Calculated properties

DFT-PBE run on tetragonal perovskite barium titanate, neutral vacancy on the Ti sublattice (V(Ti)), 30 atoms per supercell, pure elements as reference finished: formation energy = 13.82 eV
PBEsol+D3(BJ) run on (110) tetragonal germanium disulfide surface in I-42d, film 7.9 angstroms in thickness finished: VBM depth below vacuum = 6.30 eV
DFT-PBEsol run on Zr3SnC4 in P-43m finished: directional harmonic mean hole mass ⟨1/m_h*⟩⁻¹ = 0.927 m_0, Hill shear modulus = 38.89 GPa, Young's modulus (Voigt–Reuss–Hill average) = 107.1 GPa, maximum zone-centre phonon frequency ω_max of the modelled cell = 669.1 1/cm, ΔH_mix relative to ZrC (F-43m) and SnC (F-43m) = 81.78 meV per atom
DFT-r2SCAN run on TaNbAs2O10 in P4mm finished: average electron effective mass = 0.49 m_0
DFT-PBE run on WCrB8 in C2/m finished: average DOS within approximately ±0.4 eV of the Fermi level = 0.133 states/eV per atom
DFT (LDA) run on Ta3Nb2Si3C2 in Imm2 finished: average DOS within approximately ±0.4 eV of the Fermi level = 0.636 states/eV per atom
HSE06@PBE run on (001) Al2SiO5 surface in Cmcm, film 4.5 angstroms in thickness finished: CBM depth below vacuum = 2.05 eV
PET-OMat-S (machine-learned potential) run on (11-20) InAuNiSn surface in P3m1, film 8.3 angstroms in thickness finished: γ_surf = 0.78 J/m²